| Formula | Case | Theory | Remark | Result |
|---|---|---|---|---|
| bare α-Al2O3(0001) | top Al atom (originally bonded to 3 O) carrying 3 Cl and 2 NMe3 (the surface has 3 H on its O atoms), 1.37 nm² cell | r2SCAN+rVV10 | a state may be metastable | Bader charge of the Al atom 2.48 e; total Bader charge of the ligands -2.46 e; outward displacement of the Al atom 3.81 Å; number of the Al atom's remaining bonds to the surface 0 |
| α-AlF₃(011̄2) decorated with a single added AlF₃ unit | added Al atom (originally bonded to 5 F) carrying 2 OH (the surface has 2 F fewer), surface unit cell of 1.92 nm² | r2SCAN+rVV10 | - | Bader charge of the Al atom 2.62 e; total Bader charge of the ligands -1.67 e; outward displacement of the Al atom -0.01 Å; length of the Al atom's shortest bond to the surface 1.87 Å; number of the Al atom's remaining bonds to the surface 2 |